Computed values

## TaP (I4₁md, tetragonal), free-standing [100] NW (diameter 0.98 nm), 16 atoms per repeat, as Ta8P8, 300 K, current along the wire
PBEsol on rescaled r2SCAN geometries results
remark: not checked against measurements
ballistic conductance (Fermi level shifted by -0.2 eV): 1.56 G₀
ballistic conductance (Fermi level shifted by -0.1 eV): 2.03 G₀
ballistic conductance (Fermi level shifted by +0.1 eV): 2.69 G₀
ballistic conductance (Fermi level shifted by +0.2 eV): 4.22 G₀

## fluorinated (1̄11) surface of monoclinic HfO₂ with 18.3 F atoms per nm², ligand transfer F* + HCl → Cl* + HF, which hands Cl to a top Hf atom (originally bonded to 5 F and 3 O), 1.31 nm² cell
r2SCAN+rVV10 results
remark: the starting site has a lower form; the surface is metastable, as it has a lower form
zero-point correction to the adsorption energy before reaction: 0.06 eV

## 2H-WS2 (P63/mmc), Ca on W's site
r2SCAN+rVV10 results
remark: the spin is unsure
unpaired electrons (charge 0): 2
unpaired electrons (charge -1): 1
local moment on the Ca atom (charge 0, in its PAW sphere): 0.05 μB
local moment on the Ca atom (charge -1, in its PAW sphere): 0.03 μB

## aqueous cleavage of the Si-O bond of Si(OSiH3)2(CH3)-OSiH3 (a cluster model of a low-k organosilicate) by water (helped by NH4⁺), 3 further explicit waters, etchant at 1 mol/L, associative path
r2SCAN-D4/SMD//B3LYP-D4 results
remark: this method missed its lab check
Gibbs energy of the reactant complex relative to the separated reactants (25 °C): 31.0 kJ/mol
Gibbs energy of the first transition state relative to the separated reactants (Si-O forms and 2 H transfers, 25 °C): 104.5 kJ/mol
Gibbs energy of the intermediate relative to the separated reactants (adduct, 25 °C): 94.4 kJ/mol
Gibbs energy of the product complex relative to the separated reactants (25 °C): 35.0 kJ/mol

## clean Si₀.₅Ge₀.₅(001)-(2×1), coherently strained to the Si lattice constant (−2.0%), reaction C (adatom) + Si (top layer) → C (top layer) + Si (adatom) (an adatom's exchange into the top layer), 2.36 nm² cell
RPBE//r2SCAN+rVV10 results
remark: not checked against measurements; one random arrangement of the alloy
activation barrier: 0.95 eV
reverse barrier: 1.32 eV

## reaction of the In₂O₃ model cluster In(OH)₂(H₂O)-OIn(OH)₂(H₂O) with HF₂⁻ and NH₄⁺ in water that breaks the In–O bond, 3 further explicit waters, etchant at 1 mol/L, its parts already together, a path on which the metal first binds the new group
r2SCAN-D4/SMD//B3LYP-D4 results
remark: this method missed its lab check; the change with temperature is unreliable; rough, as its top isn't a saddle; the metal has fewer neighbors than in many solids, so may react far more easily than its film; the metal may hold too few waters; ωB97M-V's barriers on metals are below measured ones; forms with a further bridge, which can be much lower, were left out
log10 of the Eyring rate per bond in s⁻¹ (80 °C, 1 mol/L of preassociated etchant): 5.6

## gaseous CH2CHCCH, 10 Pa in 100 Pa of N2
unimolecular rate theory on r2SCAN-D4//PBE0-D3(BJ) results
remark: the same calculation in ωB97M-V missed its lab check on main-group rates; faster routes may be missing
log10 of an upper bound on the total one-step unimolecular decomposition rate in s⁻¹ (100 °C): -35.9
log10 of an upper bound on the total one-step unimolecular decomposition rate in s⁻¹ (200 °C): -24.7
log10 of an upper bound on the total one-step unimolecular decomposition rate in s⁻¹ (300 °C): -17.4
log10 of an upper bound on the total one-step unimolecular decomposition rate in s⁻¹ (400 °C): -12.3
temperature at which an upper bound on the total one-step unimolecular decomposition rate reaches 0.01 s⁻¹: 790 °C

## cluster of 6 Cu atoms on the bare monoclinic ZrO₂(1̄11) surface, unreacted with the surface
HSE06+D3(BJ)//r2SCAN+rVV10 results
remark: the same calculation in r2SCAN+rVV10 missed its lab check
energy of the heaped or upright form less the flat-lying form: 0.39 eV

## amorphous Si3N4 with 4.3 NH2 and 4.3 NH per nm², reaction N-H* + Hf(NMe2)4 → N-Hf(NMe2)3* + HNMe2 (Hf(NMe2)4 = tetrakis(dimethylamido)hafnium) at a full inhibitor layer of methanesulfonic acid (bound by MeSO3H + NH2* → CH3SO3* + NH3; 3.4 per nm²), less one molecule per cell,, 1.16 nm² cell, gas at 10 Pa
transition-state theory on HSE06-D3(BJ)//r2SCAN+rVV10 results
remark: not checked against measurements; its edge-sharing tetrahedra may be unusually reactive; one patch of a glass that a learned potential made; the slab has a lower form; with estimated vibrations
log10 of the net rate per site in s⁻¹, ignoring competing reactions (150 °C): -12.0
log10 of the net rate per site in s⁻¹, ignoring competing reactions (250 °C): -11.2
log10 of the net rate per site in s⁻¹, ignoring competing reactions (350 °C): -10.6

## gaseous NbBr3, name: niobium tribromide
ωB97X-D3(BJ) results
zero-point energy: 0.064 eV

## the reaction CH3I* → CH3* + I* on Mo/N-terminated β-Mo2N(001)
optB88-vdW//rev-vdW-DF2 results
remark: not checked against measurements
reaction energy (each species adsorbed separately): -2.00 eV

## Nb_4 cluster on an h-BN monolayer, lowest form found, unreacted with the surface
rev-vdW-DF2 results
remark: the same calculation in r2SCAN+rVV10 missed its lab check
binding energy per atom against isolated adatoms (positive if bound): 3.23 eV
energy to detach one atom as an isolated adatom: 3.44 eV
energy per atom relative to the bulk metal: 3.06 eV
energy to split into adsorbed clusters of 2 and 2 atoms: 4.25 eV

## Cl adatom on clean Ta(110), coverage 0.81 per nm²
RPA@PBEsol//r2SCAN+rVV10 results
remark: not checked against measurements
adsorption energy (negative if bound): -4.39 eV

## the gas-phase reaction CoCp(CO)2 + C6H5OH → Co(OC6H5)(CO)2 + CpH, second reactant: a molecular model of a phenolic hydroxyl; surface modeled: an oxidised carbon mask, or a resist
PW6B95-D3(BJ)//ωB97X-D3(BJ) results
remark: not checked against measurements; the saddle lies below the separated products
activation enthalpy at 298 K (from separated reactants, triplet path): 97.6 kJ/mol

## clean Ir(111), surface Ir atom (bonded to H and 9 Ir, and to C of the adsorbate; level with the adsorbate-free surface's top heavy atom; one of 2 alike) beside reacted SiMe3(NHSiMe3) (split into C4H13NSi2 (on Ir) and 2 × CH3 (on Ir)), coverage 0.98 per nm²
r2SCAN+rVV10 results
remark: other products may be lower
bond length Ir-H: 1.72 Å
shortest bond length Ir-Ir: 2.68 Å
longest bond length Ir-Ir: 2.77 Å
bond length Ir-C (to the adsorbate): 2.18 Å

## interstitial N at the coincidence interface of Al3Sc(111) with N-terminated WC-type TaN(0001), one solute atom per 0.87 nm², matched at 1:4 surface cells, rotated by 0°, TaN strained by -1.6% and -1.6%
r2SCAN meta-GGA results
remark: not checked against measurements; an idealized interface, with no sites tried inside the TaN
segregation energy from an interstitial site in bulk Al3Sc (negative if bound) (most stable site): -0.34 eV

## the gas-phase dissociative electron attachment e⁻ + C2F5Cl → C2F5⁻ + Cl, parent molecule: chloropentafluoroethane
B2GP-PLYP-D3(BJ)//ωB97X-D3(BJ) results
remark: not checked against measurements
thermochemical threshold energy at 0 K: 1.69 eV

## Sb_Nb in NbSi₂(101̄2) (Si-terminated, site depth 4.1 Å)
r2SCAN+rVV10 on rescaled rev-vdW-DF2 geometries results
remark: the same calculation in rev-vdW-DF2 missed its lab check on pure metals; metastable, as a structure with a displaced host atom lies lower
substitution energy (Sb taken from gaseous SbH3 minus 3/2 H2, Nb returned to solid Nb): 4.09 eV

## HfF₄(100) carrying one additional HfF₄ formula unit, reaction Hf* + 4 F* + 3 HBr(g) → HfFBr3(g) + 3 HF(g) at the added Hf atom (originally bonded to 6 F), 1.52 nm² cell
r2SCAN+rVV10 results
remark: this method missed its lab check on which materials etch
overall reaction energy per atom removed: 2.67 eV

## β-Ga₂O₃ (C2/m, monoclinic), Rh dopant on a Ga site, charge 0, on the Ga site with 6 O at 1.94 to 2.07 Å
r2SCAN meta-GGA results
Bader charge of O (mean over 4 atoms 2.0 Å from the defect's centre): -1.20 e
Bader charge of O (mean over 2 atoms 2.1 Å from the defect's centre): -1.21 e
Bader charge of Ga (mean over 4 atoms 3.1 Å from the defect's centre): 1.99 e
Bader charge of Ga (one atom 3.3 Å from the defect's centre): 1.91 e
Bader charge of Ga (mean over 4 atoms 3.4 Å from the defect's centre): 1.91 e
Bader charge of O (one atom 3.4 Å from the defect's centre): -1.29 e

## Ru (P63/mmc), S on Ru's site at the top of the slip by 1/3[-12-10] on (10-10)
r2SCAN meta-GGA results
remark: not checked against measurements; a lower structure may be missing
segregation energy (on the site nearest the fault plane, negative if bound): -0.930 eV
segregation energy (on the lowest site near the fault, negative if bound): -0.974 eV

## freestanding Hf₀.₅Zr₀.₅O₂ membrane with (111) faces and 5 cation layers, derived from the polar oIII polymorph (Pca2_1), polar axis c, Hf and Zr in alternate planes, in-plane lattice relaxed, with areas as cut, bare
r2SCAN+rVV10 results
remark: not checked against measurements
effective coordination number in cation layer 1 (counted from the polarization's positive face): 5.7
effective coordination number in cation layer 2 (counted from the polarization's positive face): 6.7
effective coordination number in cation layer 3 (counted from the polarization's positive face): 6.6
effective coordination number in cation layer 4 (counted from the polarization's positive face): 6.6
effective coordination number in cation layer 5 (counted from the polarization's positive face): 5.7

## corundum (Al₂O₃), H in an interstitial position paired with a C dopant on an Al site, charge -1, spin 1/2, about C1 symmetry, nucleus: O with 1 C at 1.40 Å and 3 Al at 1.83 to 2.20 Å, 1.4 Å from the atom with the most spin
r2SCAN on HSE06 geometries results
remark: this charge is never the stable one
quadrupole coupling eQVzz/h of ¹⁷O: -7.89 MHz
net spin on the atom (in its Voronoi cell): 0.077 electrons

## the first transition state in the aqueous cleavage of the Ga-O bond of Ga(OH)2(H2O)-OGa(OH)2(H2O) (a cluster model of Ga2O3) by F⁻, 3 further explicit waters, etchant at 1 mol/L, a path on which the metal first binds the new group; at this point: Ga-F forms
ωB97M-V/SMD//B3LYP-D4 results
Ga-O Wiberg bond order (bond to the leaving group): 0.51
intrinsic atomic orbital charge on the central Ga: 1.35 e
intrinsic atomic orbital charge on the leaving O: -0.83 e
Ga-F Wiberg bond order (forming bond): 0.15

## thermal ALD of NiSi2 on Si-terminated NiSi2(111) from Ni(CH2CHCH2)2, then SiH3N(CH3)2, doses: 10 Pa for 2 s then 100 Pa for 10 s, with 5 s purges
a mean-field microkinetic model on RPBE//rev-vdW-DF2 (worse than guessing on published processes) results
remark: this model missed its lab check; growth from the precursor alone may be false; the model has no sink for the precursor's carbon, so any that stays limits growth; saturation is unsure, as dense layers rebuild the surface; no growth of NiSi2, with solid SiC favoured; that may be false, as this functional puts deposition too far uphill
net Ni growth per cycle (100 °C): 0.00 atoms/nm²
net Si growth per cycle (100 °C): 0.00 atoms/nm²

## initially bare InP(110), after adsorbing 5.4 F per nm², removal of one surface atom as PF3(g), 1.47 nm² cell
RPBE//r2SCAN+rVV10 results
remark: not checked against measurements; a rebuilt layer, which a real surface needn't reach; an upper bound
removal energy (at the easiest site found, with any ligands taken from the surface): 2.18 eV

## surface step SiCl₂I₂(ads) → SiCl₂I(ads) + I(ads) on CsCl-structured RuSi(110) with mixed Ru/Si termination
harmonic transition-state theory on optB88-vdW//rev-vdW-DF2 results
remark: the same calculation in rev-vdW-DF2 missed its lab check on barriers; it probably has a faster way to split
log10 of the forward rate constant in s⁻¹ (200 °C): 12.2
log10 of the forward rate constant in s⁻¹ (300 °C): 12.4
log10 of the forward rate constant in s⁻¹ (400 °C): 12.5
log10 of the backward rate constant in s⁻¹ (300 °C, per site at unit coverages): -3.0
log10 of the reaction probability per collision from the gas (300 °C): 0.0

## Si substituting for Hf in a stack of monoclinic HfO₂(010) sandwiched between W(110) electrodes with 5.6 extra O atoms/nm², 2.0 Å from the electrode's outer plane at interface 1, at a site bonded to 6 O, 9.4×10¹³ per cm²
DFT (PBEsol) results
remark: one site in one model; includes another atom's leaving its site
number of Bader electrons that the electrode gains from the defect: -0.40
Bader charge of the Si atom: 2.27 e

## SiF* + H* → HF* + Si* on the silicon-terminated (110) surface of Mo₅Si₃
RPBE//rev-vdW-DF2 results
activation barrier from the separately adsorbed reactants: 2.56 eV

## an interstitial N2 molecule in amorphous In-Ga-Zn oxide (In:Ga:Zn = 1:1:2), at a site beside a void where it rests at charge 0 as an N2 molecule, with N bonded to no metal, and N bonded to no metal, Fermi level at the conduction band minimum, against N2 gas
DD-PBE0 results
remark: a learned potential made the glass; not checked against measurements; without dispersion; one site in one model; includes a lasting rearrangement of the glass
formation energy (charge 0): 1.32 eV

## clean C54 TiSi₂(001) surface, surface Ti atom (bonded to 8 Si, and to F of the adsorbate; 0.1 Å above the adsorbate-free surface's top heavy atom) beside intact adsorbed WF6, coverage 0.64 per nm²
r2SCAN ΔSCF on r2SCAN+rVV10 geometries results
remark: its lab check passed, but had no case like this; the thin slab distorts; the surface is metastable, as it has a lower form; its calibration, in a metal, may not carry over; at best metastable, as a reacted form is lower
core-level Ti 2p3/2 binding energy (from the Fermi level, calibrated to one measured line): 454.29 eV

## non-crystalline In₂O₃, In atom (bonded to 5 O; to 6 O without the defect; 3.88 Å from the defect) at an O vacancy (charge +2; the missing O was bonded to 4 In; nearest metals In at 2.1 Å, In at 2.2 Å, In at 2.3 Å, In at 2.7 Å and In at 3.5 Å)
r2SCAN meta-GGA results
remark: not checked against measurements; a learned potential made the glass; the structure isn't a minimum in HSE06; includes a lasting rearrangement of the glass; without the cell's charged background, about 0.2 eV higher per unit of positive charge; with the core hole its sign may differ
initial-state In 1s binding-energy shift (relative to its element's mean in the defect-free film): -0.11 eV
initial-state In 1s binding-energy shift (relative to the same atom without the defect): 0.00 eV